Calculated properties

We ran r2SCAN+rVV10 on the (211) surface of BiZnAlSe4 (space group P4/nnc) and found that its γ_surf is 0.4 J m-2.